r2SCAN+rVV10 with HSE06 band edges run on ordered AlSb0.75As0.25 in P-43m, strontium-for-aluminum substitution, ordered alloy, elemental reference states for all atomic chemical potentials (remark: not converged with the cell's size; not checked against measurements) finished: formation energy (EF = Eg/2) = 0.52 eV, ground-state defect charge for EF − EV = Eg/2 = -1 e
HSE06 ΔSCF on r2SCAN geometries run on a-In-Ga-O (cation ratio In:Ga = 1:5), O atom (of a hydroxyl; neighbours Ga at 1.92 Å (which has 4 O), In at 2.24 Å (5 O); H at 0.996 Å; 1.0 Å from the defect) at interstitial H (charge -1; as a hydroxyl; nearest metals Ga at 2.6 Å, In at 2.7 Å, Ga at 2.8 Å, Ga at 2.9 Å and Ga at 3.2 Å) (remark: a learned potential made the glass; metals trap two of the electrons, and in HSE06 such forms are almost never as stable as charge +1; includes a lasting rearrangement of the glass; without the cell's charged background, about 0.2 eV higher per unit of positive charge) finished: ΔBE(O 1s) relative to the O mean in the defect-free film = 0.94 eV
ωB97M-V//ωB97X-D3(BJ) run on gas-phase ligand-exchange reaction GaH2(CH3) + SiH4 → GaH3 + SiH3CH3 (remark: not checked against measurements) finished: enthalpic barrier at 298 K from infinitely separated reactants along the singlet reaction path = 111.8 kJ/mol
PBEsol on HSE06 geometries run on diamond-cubic germanium in Fd-3m, substitutional boron dopant paired with a substitutional sulfur dopant, at the measured lattice, charge 0, spin 1/2, about Cs symmetry, nucleus: Ge with 4 Ge at 2.44 to 2.45 Å, 3.95 Å from the atom with the most spin finished: atomic spin population (Voronoi partitioning) = 0.028 electrons
G0W0@ωB97X-D3(BJ)//ωB97X-D3(BJ) run on gaseous NiCl(OH), name: chloro(hydroxo)nickel (remark: not checked against measurements) finished: electron binding energy of occupied level 7, numbered downward from the highest with degenerate levels taken together = 12.3 eV, electron binding energy of occupied level 8, numbered downward from the highest with degenerate levels taken together = 12.4 eV, electron binding energy of occupied level 9, numbered downward from the highest with degenerate levels taken together = 12.4 eV, electron binding energy of occupied level 10, numbered downward from the highest with degenerate levels taken together = 13.0 eV, electron binding energy of occupied level 11, numbered downward from the highest with degenerate levels taken together = 13.6 eV, electron binding energy of occupied level 12, numbered downward from the highest with degenerate levels taken together = 13.8 eV
r2SCAN+rVV10 run on bare TiN(100), N atom (in C4H13N2Si; bonded to 2 C and Si, and to Ti of the surface) of the adsorbed product of the step SiH(NMe2)3 → SiH(NMe2)2* + NMe2*, coverage 0.86 per nm² (remark: the program warned about the relaxation's electronic state; the product may have lower forms) finished: nitrogen–carbon bond length = 1.47 Å, nitrogen–silicon bond length = 1.90 Å, N(adsorbate)-Ti(surface) bond distance = 2.29 Å, z − z(top heavy atom of the adsorbate-free surface) = 2.2 Å
rev-vdW-DF2 on r2SCAN+rVV10 geometries run on one Hf atom on a free-standing 1H-WSe2 monolayer with an Se tetravacancy, two adjacent sites vacant in both the top and bottom faces (remark: the same calculation in r2SCAN+rVV10 missed its lab check; at its deepest site the atom has taken the place of one W, which it pushed off) finished: depth of the deepest binding site below the free-atom energy (positive if bound) = 6.03 eV, most favourable site energy, adatom on the perfect sheet taken as zero = -4.39 eV
DFT-HSE06 run on V_O with 2 added H near the a-HfO2/a-SiO2 interface, 5.5 angstroms inside the SiO2 (amorphous) from interface 1 (remark: one site in one model; the passivant doesn't stay bonded at the defect; its depth differs with its charge; this method missed its lab check) finished: A_iso(29Si) of the atom with the highest spin population, q = +3 = -966.2 MHz
harmonic transition-state theory on rev-vdW-DF2 run on reaction iPr-dad* → CH3CH(CH3)NCHCH* + CH3CH(CH3)N* on Al-terminated NiAl(100), iPr-dad: 1,4-diisopropyl-1,4-diazabutadiene (remark: this method missed its lab check on barriers) finished: decadic logarithm of the forward rate coefficient in s⁻¹ at 200 °C = 7.0, decadic logarithm of the forward rate coefficient in s⁻¹ at 300 °C = 8.1, decadic logarithm of the forward rate coefficient in s⁻¹ at 400 °C = 8.9, log10 of the reverse reaction rate per site in s⁻¹ at unit coverages and 300 °C = 0.2, log10 of the reaction probability per gas-surface collision at 300 °C = 0.0
optB88-vdW on rev-vdW-DF2 geometries run on clean rutile SnO2(110), ordered monolayer of the phosphonic acid C12H27O3P (R-PO(OH)2 → RPO3H* + H*, R = dodecyl, H* on a surface anion) (remark: not checked against measurements; sensitive to the slab's thickness; a small difference, which magnifies errors; at one density or more, not every molecule is bonded to the surface; at one density or more, a proton has passed between the heads, so the equation gives their average form) finished: reaction energy per additional molecule as coverage goes from 3.11 to 4.66 nm⁻² (negative if favourable) = -2.6 eV
r2SCAN+rVV10//rev-vdW-DF2 run on RuCp2 adsorbed on Ru(10-15) precovered with 8.9 NH per nm², 1.69 nm² cell (remark: the same calculation in rev-vdW-DF2 missed its lab check on clean surfaces; an adsorbed state may be short-lived; it binds differently on the clean surface) finished: E_ads − E_ads(clean surface), positive if weaker = 2.74 eV
DFT-HSE06 run on an O vacancy near the interface of amorphous SiO2 on β-Ga2O3(-201), 0.4 Å into the amorphous SiO2 from interface 2, at a site bonded to 2 Ga + 1 Si (remark: one site in one model) finished: total spin magnetization in charge state 0 = 0.00 μB, d_min(Ga–Ga) across the vacancy, q = 0 = 3.39 Å